According to PET-OMat-S (machine-learned potential), ordered ScSn0.5Ge0.5SbTe4 (C222) (remark: doubtful: the cell and its end members may not have kept one structure) has an energy of mixing from ScGeSbTe4 and ScSnSbTe4 in the I-4m2 structure of -2.281 meV/atom.